Q: What does r2SCAN+rVV10 give for the reaction Hf* + 4 F* + NH3(g) → HfF4(NH3)(g) at the added Hf atom (originally bonded to 6 F) on HfF4(100) + 1 HfF4 unit (1.52 nm² cell) (remark: not checked against measurements)?
A: The net reaction energy per atom removed is 0.99 eV.

Task: estimate the ωB97M-V//r2SCAN+rVV10 result for the reaction Al* + 3 F* + 2 SiCl4(g) → Al vacancy + AlFCl2(g) + 2 SiFCl3(g) at a top Al atom (originally bonded to 5 F) on α-AlF3(01-12) at its fivefold site (1.92 nm² cell) (remark: r2SCAN+rVV10 missed its lab check on which materials etch).
Answer: net reaction energy per atom removed 4.85 eV

Task: estimate the r2SCAN+rVV10 result for the reaction Al* + 3 F* + 3 HNMe2(g) → Al vacancy + Al(NMe2)3(g) + 3 HF(g) at a top Al atom (originally bonded to 2 O and 2 F) on amorphous Al2O3 surface with an F coverage of 7.2 nm⁻² (1.11 nm² cell) (remark: this method missed its lab check on which materials etch; one patch of a glass that a learned potential made; the surface is metastable, as it has a lower form).
Answer: net reaction energy per atom removed 6.50 eV